First-principles data

Crystal & Space group & Case & Functional & Remark & Vibrational frequency below which modes carry 50% of the phonon heat flux [THz] & Λ$_{ph}$ at 50% cumulative κ$_{ph}$ [nm] \\
\hline
hexagonal GaN & - & substitutional Pb on the Ga site, q = -1, defect density 1×10²⁰ cm⁻³, RTA at 300 K, without phonon-carrier scattering & r2SCAN + T-matrix and Boltzmann transport & this method missed its lab check on dopants that give free carriers; the defect's scattering is probably a little low & 3.4 & 99 \\
zinc-blende GeSi & F-43m & interstitial N, ordered model, charge +1, no free-carrier scattering, 1e20 defects/cm³, 300 K, relaxation-time approximation & r2SCAN + T-matrix and Boltzmann transport & this method missed its lab check on dopants that give free carriers; rough, as its electronic state depends on the k-points; the real, disordered material conducts heat much less well & 2.0 & 140 \\
diamond cubic Si & Fd-3m & Cl on Si's site, charge +2, 1 unpaired electron, no free-carrier scattering, 1e20 defects/cm³, 300 K, relaxation-time approximation & r2SCAN + T-matrix and Boltzmann transport & this method missed its lab check on dopants that give free carriers; leaves out scattering by the defect's spin or reorientation; rough, as an atom is too loosely held to be harmonic; its structure depends on the supercell's size & 4.2 & 55 \\
AlSb & F$\bar{4}$3m, cubic & substitutional Hf on the Al site, q = +1, defect density 1×10²⁰ cm⁻³, RTA at 300 K, without phonon-carrier scattering & PBEsol (partly with r2SCAN force constants) + T-matrix and Boltzmann transport & the same calculation in r2SCAN missed its lab check on dopants that give free carriers; the defect's scattering is probably a little low & 1.1 & 150 \\